{"compound": "amorphous Ge₄₆Te₂₇Se₂₇", "method": "DFT-r2SCAN", "remark": "a learned potential made the glass", "static relative permittivity": 23.576}
{"compound": "amorphous In₂₀Ge₁₉Te₆₁", "method": "DFT-r2SCAN", "remark": "a learned potential made the glass", "static relative permittivity": 26.822}
{"compound": "amorphous 58.6SiO₂·36.6SrO·4.7P₂O₅", "method": "DFT-r2SCAN", "remark": "a learned potential made the glass", "static relative permittivity": 7.397}
{"compound": "amorphous 34.9In₂O₃·23.8Ga₂O₃·41.3ZrO₂", "method": "DFT-r2SCAN", "remark": "a learned potential made the glass", "static relative permittivity": 16.049}
{"compound": "amorphous La54Hf46 oxide", "method": "DFT-r2SCAN", "remark": "a learned potential made the glass", "static relative permittivity": 21.476}
{"compound": "amorphous Ge15As9Se69S7", "method": "DFT-r2SCAN", "remark": "a learned potential made the glass", "static relative permittivity": 8.033}
{"compound": "amorphous 52.8Al₂O₃·32.4B₂O₃·14.8SiO₂", "method": "DFT-r2SCAN", "remark": "a learned potential made the glass", "static relative permittivity": 6.569}
{"compound": "amorphous Ge₃₇Sb₅Se₅₈", "method": "DFT-r2SCAN", "remark": "a learned potential made the glass", "static relative permittivity": 14.909}
{"compound": "amorphous Ge₄₈Te₂₅Se₂₇", "method": "DFT-r2SCAN", "remark": "a learned potential made the glass", "static relative permittivity": 26.849}
{"compound": "amorphous Si₀.₅₁Al₀.₄₉O₁.₆₀₂N₀.₁₀₂", "method": "DFT-r2SCAN", "remark": "a learned potential made the glass", "static relative permittivity": 5.706}
{"compound": "amorphous Si₀.₆₅Mg₀.₃₅O₀.₅₆₇N₀.₇₂₂", "method": "DFT-r2SCAN", "remark": "a learned potential made the glass", "static relative permittivity": 8.563}
{"compound": "amorphous 65.3In₂O₃·34.7GeO₂", "method": "DFT-r2SCAN", "remark": "a learned potential made the glass", "static relative permittivity": 14.610}
{"compound": "amorphous Sn62In21Ga17 oxide", "method": "DFT-r2SCAN", "remark": "a learned potential made the glass", "static relative permittivity": 14.544}
{"compound": "amorphous Si₀.₇₉Zr₀.₂₁O₀.₈N₀.₈", "method": "DFT-r2SCAN", "remark": "a learned potential made the glass", "static relative permittivity": 9.727}
{"compound": "amorphous Si₇₀N₃₀ (at.%, ρ = 2.450 g/cm³)", "method": "DFT-r2SCAN", "remark": "a learned potential made the glass", "static relative permittivity": 13.460}
{"compound": "amorphous 67SiO₂·26.6CaO·6.4B₂O₃", "method": "DFT-r2SCAN", "remark": "a learned potential made the glass", "static relative permittivity": 5.803}
{"compound": "amorphous Ge₂₃Si₁₀S₆₇", "method": "DFT-r2SCAN", "remark": "a learned potential made the glass", "static relative permittivity": 5.842}
{"compound": "amorphous In₈Te₂₀Se₇₂", "method": "r2SCAN+rVV10", "remark": "a learned potential made the glass", "static relative permittivity": 18.4}
{"compound": "amorphous 31.6In₂O₃·26.3SnO₂·26.3WO₃·15.8ZnO", "method": "DFT-r2SCAN", "remark": "a learned potential made the glass", "static relative permittivity": 15.713}
{"compound": "amorphous Si₀.₇₆Al₀.₁₇Zr₀.₀₇O₀.₃₇₉N₁.₀₂₄", "method": "DFT-r2SCAN", "remark": "a learned potential made the glass", "static relative permittivity": 9.154}
{"compound": "amorphous Ge24Se62Te14", "method": "DFT-r2SCAN", "remark": "a learned potential made the glass", "static relative permittivity": 9.616}
{"compound": "amorphous 35.7In₂O₃·45SnO₂·19.4Ga₂O₃", "method": "DFT-r2SCAN", "remark": "a learned potential made the glass", "static relative permittivity": 13.999}
{"compound": "amorphous 36.1Ta₂O₅·63.9TiO₂", "method": "DFT-r2SCAN", "remark": "a learned potential made the glass", "static relative permittivity": 22.827}
{"compound": "amorphous Sn₁₅Ge₇As₁₃Se₆₅", "method": "DFT-r2SCAN", "remark": "a learned potential made the glass", "static relative permittivity": 13.564}